crystal & symmetry & system & functional & remark & result \\
\hline
clean Si(001)-(2×1) surface & - & band of the bend of SnH bonded to three Si (2 modes per cell) at the reacting site after the step AsH3(g) → AsH2* + H* (at the two atoms of one dimer (bare Si and bare Sn)), 2.4 nm² supercell & r²SCAN+rVV10 & the product may have lower forms & intensity-weighted mean harmonic frequency 459 cm-1; ω_harm (D in place of H) 325 cm-1 \\
AlOs & Pm-3m & free-standing (111) slab, 1.12 nm thick,, 13 atomic layers thick, Al-terminated top and bottom, current in the [1-21] direction at 300 K & RPBE on rescaled r²SCAN geometries & not checked against measurements & ballistic-limit G/W 11.1 G₀/nm; ballistic conductance per unit area 0.757 ×10¹⁵ S/m²; ballistic conductance per area normalized to the bulk value 0.565; conductivity ratio σ/σ_bulk assuming equal, constant relaxation times 0.288 \\
Al3InAs4 & P-43m & Li_In center, ordered alloy, elemental reference states for all atomic chemical potentials & hybrid DFT (HSE06) & not converged with the cell's size; not checked against measurements & E_form at the VBM (q = -1) 2.31 eV \\
alpha-quartz SiO2 & - & F_i–N_O complex, M_tot = 1 μ_B at q = -1, M_tot = 0 μ_B at q = -2 & DD-r²SCAN + one-dimensional multiphonon theory with HSE06 coupling & it has rearranged away from the named sites; the pair isn't bound at some charges; one vibration describes it poorly; the repulsion is overstated; depends on where the coupling is taken; such values missed their lab check badly, and real capture can be far faster & electron capture cross-section σn at 300 K via direct multiphonon emission, defect charge q = -1 before capture 2.2e-23 cm² \\
non-crystalline In-Zn oxide of metal composition In:Zn = 1:2 & - & Zn atom (neighbours O at 1.91, 1.99 and 2.11 Å; H at 1.63 Å; nearest metal Zn at 2.67 Å; 1.63 Å from the defect) at an O vacancy holding one H (charge +1; as H on metal; the missing O was bonded to 1 In and 3 Zn; nearest metals Zn at 1.9 Å, Zn at 1.9 Å, In at 2.4 Å, Zn at 2.8 Å and In at 3.0 Å) & HSE06 on r²SCAN geometries & such values missed their lab check; a learned potential made the glass; includes a lasting rearrangement of the glass & ⁶⁷Zn NQCC (C_Q) 22.3 MHz; EFG asymmetry parameter η 0.63 \\
CHOH on Rh(111) with 1.3 hfac nm⁻² preadsorbed & - & 1.57 nm² cell, hfac: hexafluoroacetylacetonate & optB88-vdW//rev-vdW-DF2 & the same calculation in rev-vdW-DF2 missed its lab check on clean surfaces & formation energy taking CH4(g), H2O(g) and H2(g) as reference states 0.97 eV \\
InP & F-43m & ordered Al-for-In substitution (1 per 8 In sites), neutral In7AlP8 supercell, space group F-43m, (111)[11-2] shear, all other stress components relaxed & DFT (r2SCAN) & - & true shear stress at a shear strain of 1.4% 0.39 GPa; true shear stress at a shear strain of 3.5% 0.93 GPa; true shear stress at a shear strain of 7% 1.75 GPa; true shear stress at a shear strain of 10.5% 2.46 GPa; true shear stress at a shear strain of 14% 3.05 GPa; true shear stress at a shear strain of 17.5% 3.54 GPa \\
MgO(100) with each replaced O exchanged for 2 F, 11.4 per nm², starting from the bare surface & - & recoil ejection of Mg from the surface, Mg atom 0.45 Å below the topmost atom, with 5 Mg-F bonds to the surface, recoil along the outward surface normal, 1.41 nm² cell, 0 K & DFT (r2SCAN) & on a coarse k-mesh that may miss the band edges & theoretical slab band gap before the recoil 4.35 eV \\